Simulation summary

WC gives LaNi2Si2 (space group I4/mmm) a density of states within about 0.2 eV of the Fermi energy of 0.768 states/eV per atom. DFT-r2SCAN predicts that CoNi6Pd (space group R-3m) has a density of states within about 0.2 eV of the Fermi energy of 0.970 states/eV per atom, a spin polarization near E_F of -71.35 % and a largest on-site spin moment of 2.087 Bohr magnetons.